Simulation summary

NiGaGe in P4/nmm was studied in DFT (PBEsol), where its atomic volume equals 14 Å^3/atom.